{"compound": "BaAl2Ga2O7", "space_group": "P63/m", "method": "PBEsol", "electron effective mass m* [m₀]": 0.36}
{"compound": "ScPO4", "space_group": "P6222", "method": "TASK", "electron effective mass m* [m₀]": 4.13}
{"compound": "Sb2Si3S9", "space_group": "P63/m", "method": "rev-vdW-DF2", "electron effective mass m* [m₀]": 0.84}
{"compound": "YInCO", "space_group": "R-3m", "method": "PBEsol", "electron effective mass m* [m₀]": 0.23}
{"compound": "MgHg2S3", "space_group": "Cm", "system": "Cm ordering", "method": "LDA", "electron effective mass m* [m₀]": 0.07}
{"compound": "wurtzite CdTe", "space_group": "P63mc", "system": "+2.4% shear strain between [11-20] and [1-100]", "method": "HSE06", "electron effective mass m* [m₀]": 0.10, "lab value": "unstrained CdTe (F-43m): electron mass 0.11 m_e (298 K)"}
{"compound": "MgTe", "space_group": "F-43m", "system": "external pressure of 4.5 GPa", "method": "GLLB-SC", "electron effective mass m* [m₀]": 0.37}
{"compound": "ScF3", "space_group": "P63/mmc", "method": "SCAN", "electron effective mass m* [m₀]": 3.53}
{"compound": "TaNbI6Br2", "space_group": "C2", "system": "-0.75% uniaxial strain along [010]", "method": "SG4", "remark": "doubtful: the gap is so narrow that the bands may be inverted", "electron effective mass m* [m₀]": 1.41}
{"compound": "As4S3Te3", "system": "sheet, -1.5% biaxial strain in its plane", "method": "PBEsol", "electron effective mass m* [m₀]": 0.25}
{"compound": "CO2", "space_group": "Pbcn", "system": "at 1.5 GPa", "method": "r²SCAN+D3(BJ)", "electron effective mass m* [m₀]": 0.72}
{"compound": "ullmannite-type IrBiSe", "system": "-0.8% uniaxial strain parallel to [111]", "method": "r2SCAN", "electron effective mass m* [m₀]": 0.27}
{"compound": "PbSiO3", "space_group": "Pmmn", "method": "r²SCAN+rVV10", "electron effective mass m* [m₀]": 0.46}
{"compound": "C15H15N3O2", "space_group": "P-1", "system": "external pressure of 2 GPa", "method": "HSE06+D3(BJ)", "electron effective mass m* [m₀]": 2.36}
{"compound": "chalcopyrite CdSiP2", "system": "-1.6% uniaxial strain parallel to [110]", "method": "vdW-DF-cx", "electron effective mass m* [m₀]": 0.34}
{"compound": "LaLiCdAs2", "space_group": "P3m1", "system": "under biaxial strain of +0.75% in the (0001) plane", "method": "WC", "electron effective mass m* [m₀]": 0.47}